Computed values

Task: estimate the optB88-vdW result for Co2VGa (Fm-3m).
Answer: spin moment of Co 0.92 μB and spin moment of V 0.22 μB